Compound, Functional, Remark, Total dielectric constant (electronic + ionic)
"amorphous tin gallium hafnium oxide (Ga/(Sn+Ga+Hf) = 0.41, Hf/(Sn+Ga+Hf) = 0.09)", r2SCAN meta-GGA, a learned potential made the glass, 13.9
amorphous Al82Si18 oxide, r2SCAN meta-GGA, a learned potential made the glass, 7.60